Calculated properties

1. barium ditelluride (BaTe2) (I4/mcm, no. 140): r2SCAN with spin-orbit coupling r²SCAN spin-splitting energy ΔE at the VBM 0.000 meV, valence-band-edge Rashba constant calculated with r²SCAN 0.00 eV Å, r²SCAN spin-splitting energy ΔE at the CBM 0.000 meV, r2SCAN Rashba coefficient αR at the CBM 0.00 eV Å, ΔE_valley (VBM, r2SCAN) 0.000 meV
2. iron titanium sulfide FeTiS2 (P2_1/m, no. 11): DFT (PBE) ΔHf -0.91 eV/atom